Calculated properties

AlYBa₂Te₅ (#36) by r²SCAN+rVV10 → Te 5p electron count per atom (filled states) 4.9, centre of gravity of the occupied Te 5p states with respect to the top of the valence band -1.73 eV
MoPt2Cu (Pmmm) by DFT-r2SCAN → Cu quadrupolar coupling magnitude 7.05 MHz, highest NQR transition frequency for Cu 3.94 MHz